Computed values

We ran DFT (r2SCAN) on Cr2GeN (Cmcm) and found that its average net Bader charge per Cr atom is 1.14 e, its average net Bader charge per Ge atom is -0.69 e and its average net Bader charge per N atom is -1.60 e.